1. the gas-phase dissociative ionization e⁻ + HfO(OH) → Hf(OH) + O⁺ + 2 e⁻: ωB97M-V//ωB97X-D3(BJ) (remark: not checked against measurements) thermochemical onset at 0 K 20.95 eV
2. additional lithium atom in the amorphous TiN matrix, relaxation started from the biggest holes in the network, averaged over sites: RPBE on r²SCAN geometries (remark: the same calculation in r2SCAN missed its lab check; a learned potential made the glass; other atoms move most in some hops; the glass settled further at some sites; some hops end in hardly any well; single hops understate the barrier to diffusion) minimum single-hop barrier 0.99 eV, solution energy at the saddle point of the lowest-barrier hop, relative to bulk Li 0.56 eV
3. aqueous reaction with reactants H2O and Si(OH)2(NHSiH3)(CH2SiH3) and products SiH3(NH2) and Si(OH)3(CH2SiH3), undissociated species, c = 1 mol/L, pure H2O as implicit solvent only: ωB97M-V/SMD//B3LYP-D4 (remark: checked against only a few measurements) free-energy change ΔG from reactants to products at 25 °C -37.4 kJ/mol, electronic energy difference ΔEel (products minus reactants) -22.0 kJ/mol
4. single Cr atom adsorbed on unsupported monolayer h-BN with an O-substituted B vacancy (3 rim sites occupied by O), transition state for permeation through the layer: r²SCAN+rVV10 distance from the sheet's mid-plane 1.37 Å, Cr Bader charge 0.84 e, site-projected moment of Cr (Hirshfeld scheme) 4.53 μ_B, total spin magnetic moment 4 μ_B, minimum Cr–O separation 1.92 Å, structural deformation energy of the sheet 4.03 eV